First-principles data

compound  space group  case  theory  remark  E_f [eV]
Hf3Pd4Ge2Si2  C2/m  neutral Si-on-Pd antisite, 33-atom cell, from the pure elements  DFT-HSE06  doubtful: it includes the strain energy of another functional's geometry  2.5